Calculated properties

[rev-vdW-DF2] the reaction CHCH(O)CHCHC* → CCHCHCHO* + CH* on W(110): stretched C–C distance of the dissociating bond in the transition state = 2.00 angstrom, abs(ν_imag) at the TS, rigid slab = 376 cm^-1, q_ads(TS), net Bader charge = -2.64 e, zero-point energy contribution to the forward activation barrier = -0.04 eV
[rev-vdW-DF2] reaction Ni(tmeda)Cl* + AlH3Cl* → NiH(tmeda)Cl* + AlH2Cl* on Al/Ni-terminated NiAl(110), tmeda: tetramethylethylenediamine (remark: this method missed its lab check; the path may rise further; only an estimate, as no saddle converged; further bonds break past the saddle): activation barrier with respect to the separately adsorbed reactants = 2.33 eV
[HSE06 on r2SCAN geometries] amorphous InGaZnO4 of low density (5.24 g/cm³), In atom (bonded to 5 O at 2.04 to 2.34 Å), defect-free, quenched sample 8 (remark: such values missed their lab check, which had only other elements; a learned potential made the glass): QCC C_Q for In-115 = -346 MHz
[r2SCAN+rVV10] freestanding (001)-oriented brookite (Pbca) TiO2 film 6 cation layers thick, indexed using lattice constants 9.2 × 5.4 × 5.1 Å, uncoated, variable-cell relaxation in plane, as-cut area basis (remark: the same calculation in HSE06 missed its lab check; the k-mesh can miss a band edge): bulk-referenced ionization potential (average of the two surfaces) = 7.50 eV
[LDA on r2SCAN+rVV10 geometries] free-standing wurtzite (P6_3mc) ZnO(0001) slab with 6 cation layers, (2×2) surface cell of 36 Å², Cl⁻ added to the positive face and H⁺ to the negative face, 2 of each (remark: not checked against measurements): surface energy γ (mean of both faces, relative to the crystal and free HCl at 0 K) = 0.14 J/m^2, 0 K formation energy E_form relative to wurtzite bulk (P63mc) and HCl(g) = 26.3 meV per cation
[r²SCAN] an interstitial H2 molecule in amorphous In-Ga-Zn oxide (In:Ga:Zn = 3:2:1), mean over sites beside voids, Fermi level at the conduction band minimum, against H2 gas (remark: a learned potential made the glass; not checked against measurements): energy to form the defect with net charge 0 and H2 intact = 0.18 eV
[PBE0-D3(BJ) on r2SCAN+rVV10 geometries] Si46N32C26H28 model of a-SiCN:H at 21 at% H, reaction Si-N + HF → Si-F + H-N of one molecule with one Si-N bond, at one 1.79 Å Si–N bond selected for a low-energy product, attacked Si coordinated by 1 H and 3 N, leaving N by 3 Si at 89° and 120° to that bond (remark: not checked against measurements; the glass is a bond-switching model; this glass's gap and easiest reactions may be those of defects): energy of the pre-reaction complex relative to the gas-phase molecule and the bare glass = -0.60 eV
[r2SCAN+rVV10] polar orthorhombic (Pca21) Hf0.5Zr0.5O2 with Al on 6.25% of the cation sites, Ce on 3.12% of the cation sites and compensating vacancies on 1.56% of the O sites, stress-free, one quasi-random Zr15Hf14Al2CeO63 cell, uniform polarization reversal through the tetragonal structure (remark: the tetragonal structure is distorted): average anion displacement relative to the cations = 0.497 angstrom, effective charge of an anion over its travel = -1.94 e
[scalar-relativistic r2SCAN] isolated Ba⁰–Hg⁰ atom pair, lowest state found, impact parameter b = 0, vs. Ecm (remark: not checked against measurements): classical turning point at 1 eV = 2.594 angstrom, classical turning point at 3 eV = 2.294 angstrom, classical turning point at 10 eV = 1.930 angstrom, classical turning point at 30 eV = 1.619 angstrom, classical turning point at 100 eV = 1.303 angstrom, classical turning point at 300 eV = 1.045 angstrom
[r2SCAN+rVV10] (10-10) 180° domain wall in wurtzite Al0.546Sc0.454N, IDB* zigzag wall, one random alloy configuration, 216-site supercell: mean Al bond length inside a domain = 1.916 angstrom, mean Sc bond length inside a domain = 2.102 angstrom, Al mean bond length (domain wall) = 1.913 angstrom, Sc mean bond length (domain wall) = 2.108 angstrom
[scalar-relativistic r2SCAN] isolated Tc⁰–La⁰ atom pair, lowest electronic state found, relative to the separated-atom limit (remark: not checked against measurements): pair potential V(r) at r = 0.35 Å = 8977.2 eV, pair potential V(r) at r = 0.4 Å = 6192.7 eV, pair potential V(r) at r = 0.45 Å = 4459.5 eV, pair potential V(r) at r = 0.5 Å = 3295.1 eV, pair potential V(r) at r = 0.6 Å = 1858.1 eV, pair potential V(r) at r = 0.7 Å = 1068.4 eV
[harmonic transition-state theory on RPBE//rev-vdW-DF2] cyclo[C(CHCH3)CCHCHCH]* ⟶ cyclo[C(CHCH3)CCCHCH]* + H* on NiSi2(111) with Si termination: log10(k1/s⁻¹), forward step, T = 200 °C = 0.0, log10(k1/s⁻¹), forward step, T = 300 °C = 2.3, log10(k1/s⁻¹), forward step, T = 400 °C = 3.9, log10 of the backward rate constant in site⁻¹ s⁻¹ at 300 °C and unit coverages = 5.6
[PBEsol] (111)/[1-10] symmetric tilt GB of rutile SnO2 (remark: from thin grains and few k-points, so it can be tenths of an eV off): highest occupied level relative to the bulk valence band maximum = -0.02 eV, lowest empty level referenced to the bulk CBM = -0.07 eV
[HISS] nitrogen-on-oxygen substitutional defect in Ga2O3 (amorphous), at an O site with original Ga–O bond lengths of 1.82, 1.87 and 2.16 Å, EF at the CBM, referenced to ½N2 and ½O2 (remark: a learned potential made the glass; not checked against measurements, and a related check on crystals missed; a single hole may be bound too weakly; one site in one model): E_form, charge state 0 = 4.70 eV
[PBEsol ΔSCF on r2SCAN+rVV10 geometries] (101) face of alpha-cristobalite SiO2 carrying 4.9 hydroxyls per square nanometre as single silanols, C atom (in C3H9HfO3; bonded to 3 H and O; one of 3 alike) of the adsorbed product of the step O-H* + Hf(OMe)4 → O-Hf(OMe)3* + MeOH, at a coverage of 0.61/nm² (remark: not checked against measurements; the product may have lower forms): C 1s core-electron binding energy shift (ΔCEBE) from C bonded to 3 H and O in an isolated Hf(OMe)4 molecule = 0.02 eV
[optB88-vdW//rev-vdW-DF2] cyclo[C(CH(CH3)2)CHCHC(CH3)(O)CHCH]* + O* → cyclo[C(CH(CH3)2)CHCC(CH3)(O)CHCH]* + OH* on Ru(10-15) (remark: not checked against measurements): reaction energy at infinite separation of the adsorbed species = 0.35 eV
[LAK on r2SCAN geometries] amorphous indium gallium zinc oxide with an atomic ratio of In:Ga:Zn = 2:3:1, Ga atom (bonded to 4 O at 1.82 to 1.94 Å), pristine, quenched model 2 (remark: such values missed their lab check; a learned potential made the glass): C_Q(⁷¹Ga) = -26.3 MHz
[r2SCAN ΔSCF on r2SCAN+rVV10 geometries] Ir(111) surface with a 1/4 ML (2×2) oxygen overlayer in fcc hollow sites, C atom (bonded to 3 H and N; one of 8 alike) of intact adsorbed Ti(NMe2)4, at a coverage of 0.98/nm² (remark: its lab check passed, but had no case like this; partly dissociated, with a bond stretched by over 18%): binding energy of the C 1s photoemission line (zero at the Fermi level, calibrated using one measured line) = 284.52 eV
[CCSD(T)//PBE0-D3(BJ)] gas-phase reaction AlH2F → AlH2 + F (remark: not checked against measurements): enthalpy change for the reaction at 298 K = 663.0 kJ/mol
[r²SCAN] O-deficient site (V_O) with 2 H added, close to the a-Al2O3/a-InGa3Zn2O8 interface, distance from interface 1 into the amorphous InGa3Zn2O8: 1.1 Å (remark: one site in one model; the passivant doesn't stay bonded at the defect; this method missed its lab check): O–H bond length in charge state +4 = 0.992 angstrom, ν̃_harm(O-H), charge state +4 = 3122 cm^-1, O-H stretching-mode wavenumber including anharmonicity, charge state +4 = 2752 cm^-1, harmonic ν̃(O–D) for defect charge +4 = 2273 cm^-1, anharmonic O-deuterium stretching vibrational frequency in the +4 charge state = 2080 cm^-1
[HSE06] indium monophosphide, native P interstitial, charge +2, spin 1/2, about C3v symmetry, nucleus: In with 5 P at 2.50 to 2.91 Å, 2.91 Å from the atom with the most spin, mean of 3 alike (remark: this charge is never the stable one; the isotropic part lacks core polarization): Fermi contact hyperfine parameter a of ¹¹⁵In = 85.6 MHz, axial component of the ¹¹⁵In hyperfine tensor, (A∥ − a_iso)/2 = -1.58 MHz
[scalar-relativistic PBE0] isolated Rh⁰–Hg⁰ atom pair, lowest state found, impact parameter b = 0, vs. Ecm (remark: not checked against measurements): classical turning point at 1000 eV = 0.746 angstrom, classical turning point at 3000 eV = 0.548 angstrom
[r²SCAN] SnO2 (P42/mnm) heavily doped with Ge to 1.7×10²¹ cm⁻³ (6.25% substitution of Sn), periodically repeated neutral dopants, lattice constants fixed at the undoped r2SCAN values, no SOC (remark: not checked against measurements): v_doped/v_undoped (conduction band velocity, supercell folding corrected, at the filling level for one electron per dopant) = 1, unfolded conduction band (CB) weight at the Fermi level for an electron density equal to the dopant density = 98 %, proportion of conduction-band wavefunction weight on Ge sites at EF assuming one electron per dopant = 3.9 %, projected weight of the undoped conduction band on the atom to be replaced, at the level one electron per dopant would reach = 3.2 %
[r2SCAN on r2SCAN+rVV10 geometries] pristine MgO (100) facet, surface O atom (bonded to 4 Mg, and to Si of the adsorbate; 0.5 Å above the adsorbate-free surface's top heavy atom) beside intact adsorbed SiCl4, at a coverage of 0.71/nm² (remark: a bond of the surface opens): net Bader charge of the oxygen atom in the ground state = -1.67 e, atoms-in-molecules (AIM) charge on O with the core vacancy present and its charge counted = -0.97 e
[ωB97X-D3(BJ)] gaseous SiBrI2⁺, singlet, cation of: bromodiiodosilyl radical: energy of zero-point vibrations = 0.107 eV
[r2SCAN+rVV10] one Rh atom on free-standing pristine monolayer 1T-TiS2, where it lands, in a periodic sheet of 48 atoms: work function on the adatom side of the sheet = 5.83 eV
[r²SCAN] amorphous indium gallium zinc oxide with an atomic ratio of In:Ga:Zn = 1:3:2, O atom (bonded to 2 In and 1 Ga; 2.66 Å from the defect) at an O vacancy holding two H (charge 0; as two H on metals; the missing O was bonded to 2 In, 1 Ga and 1 Zn; nearest metals In at 1.6 Å, Ga at 1.8 Å, Zn at 2.7 Å, In at 3.3 Å and Ga at 3.8 Å) (remark: not checked against measurements; a learned potential made the glass; the structure isn't a minimum in HSE06; includes a lasting rearrangement of the glass; with the core hole its sign may differ): initial-state O 1s core-level binding energy shift relative to the O average in the defect-free film = -0.01 eV, initial-state chemical shift of the O 1s XPS binding energy from the same atom's defect-free value = -0.06 eV
[r²SCAN] bixbyite In2O3 in Ia-3, Pt on In's site, charge +1, on the In site with 6 O at 2.18 Å (remark: such values missed their lab check): O 1s binding-energy shift from the defect-free crystal in the initial-state approximation (average of 6 atoms 2.0 Å from the defect center) = 0.97 eV
[LDA on r2SCAN+rVV10 geometries] ferroelectric Pca2_1 HfO2(001) film sandwiched between N-terminated ZrN(111) electrodes under short-circuit conditions, single-domain slab with 8 cation planes, rock-salt-structured ZrN strained to match it, abrupt contacts, P = 0 for cubic fluorite (remark: not checked against measurements; the electrode is strained by up to 6.9%; an electrode reconstructed): out-of-plane electric field Ez inside the film (negative if antiparallel to P) = 6.3 MV/cm
[r2SCAN+rVV10] amorphous HfO2 with 6.7 OH per nm², tetrakis(ethylmethylamido)hafnium adsorbed on a full inhibitor layer of aniline (bound by aniline + OH* → C6H6N* + H2O; 4.2 per nm²), 1.19 nm² cell (remark: crowded by its periodic images; one patch of a glass that a learned potential made): minimum molecule–inhibitor H–H distance = 2.18 angstrom, elevation of the precursor's Hf above the highest non-hydrogen atom of the undisturbed layer = 2.1 angstrom, net Bader charge of the adsorbed molecule = 0.00 e
[r2SCAN-D4/SMD//B3LYP-D4 with no outer waters] aqueous conversion of [RuF(OH)3(H2O)2]⁻ (octahedral, doublet) to [RuF(OH)3]⁻ (square planar, quartet), reaction balanced with liquid water (remark: not checked against measurements): ΔG°(25 °C) = -41.9 kJ/mol
[transition-state theory on rev-vdW-DF2//r2SCAN+rVV10] β-phase Si3N4(0001) covered by 6.0 OH and 6.0 NH per nm², butanal adsorbed, 1.50 nm² of surface per supercell (remark: not checked against measurements; the slab has a lower form): Arrhenius Ea for molecular desorption at 250 °C = 0.57 eV, log10 of the rate constant for non-dissociative desorption in s⁻¹ at 150 °C = 9.9, log10 of the rate constant for non-dissociative desorption in s⁻¹ at 250 °C = 11.2, log10 of the rate constant for non-dissociative desorption in s⁻¹ at 350 °C = 12.1, log10 of the rate constant for non-dissociative desorption in s⁻¹ at 450 °C = 12.7